Simulation summary

AlIn3As4 (No. 215), vanadium-for-In substitution, ordered alloy
functional: r²SCAN+rVV10
net atomic charge of V from Bader analysis, defect charge state +1: 1.28 e
net atomic charge of V from Bader analysis, defect charge state 0: 1.25 e